Computed values

[HSE06] BeZn3Se4 (space group I-42m, #121): calculated smallest valence-to-conduction band gap at the same k-point = 2.932 eV
[PBEsol] Ni7Au2 (space group P-31m, #162): cell volume per atom = 12.0 Å³ per atom